{"formula": "VSnO2", "sg": "Cmcm", "xc": "r²SCAN+U+rVV10", "density ρ [g/cm3]": 6.20, "formation energy with respect to competing phases [meV per atom]": 99, "Fermi-level density of states [per eV per atom]": 0.11}
{"formula": "VGa4O8", "sg": "C2/m", "xc": "r²SCAN+U", "theoretical direct band gap [eV]": 1.54}
{"formula": "BeMn", "sg": "Pm-3m", "xc": "r2SCAN", "bulk elastic modulus [GPa]": 147}
{"formula": "GaLa3O6", "sg": "Cmc21", "case": "no spin", "xc": "r2SCAN", "density ρ [g/cm3]": 6.12, "cohesion energy [eV/atom]": 6.51}
{"formula": "RhCrV4", "sg": "P3m1", "xc": "r2SCAN", "density ρ [g/cm3]": 7.62, "formation energy with respect to competing phases [meV per atom]": 58, "cohesion energy [eV/atom]": 4.80, "Fermi-level density of states [per eV per atom]": 0.56}
{"formula": "Fe2Zn3Ba4Si3O16", "sg": "P1", "xc": "r2SCAN", "maximum on-site magnetic moment [Bohr magnetons]": 3.49, "net magnetization [T]": 0.00, "E(lowest non-FM order) − E(FM) [meV per magnetic atom]": -376}
{"formula": "Sr2HfRuO6", "sg": "I4/m", "xc": "r2SCAN", "maximum on-site magnetic moment [Bohr magnetons]": 1.13, "net magnetization [T]": 0.18, "magnitude of the spin polarization at the Fermi level [%]": 100, "E(lowest non-FM order) − E(FM) [meV per magnetic atom]": 21}
{"formula": "bcc Co", "xc": "r2SCAN", "theoretical band gap [eV]": 0.00, "measured": "Co (phase not stated): band gap 0 eV (a metal, no gap)"}